DFT results

With DFT (LDA), we obtain for GaPO<sub>2</sub>S<sub>2</sub> [P1] a calculated widest gap near the Fermi level of 2.892 eV and a calculated gap between filled and empty levels of 2.892 eV.
Calculations on the (010) Y<sub>2</sub>ScZr<sub>3</sub>N<sub>6</sub> surface [C2/m] (9.8 Å thin film) with DFT (r2SCAN) yield a density of states within about 0.2 eV of the Fermi level of 0.451 states/eV per atom.
With hybrid DFT (HSE06), we obtain for a gallium dopant on a palladium site in TiPd<sub>2</sub> [I4/mmm] (sublattice concentration 1/18) a density of states within about 0.4 eV of the Fermi level of 0.370 states/eV per atom.
With r2SCAN+SOC, we obtain for a palladium dopant on a rhodium site in MgScRhZn [F-43m] (sublattice concentration 1/8) a density of states within about 0.4 eV of the Fermi level of 0.560 states/eV per atom.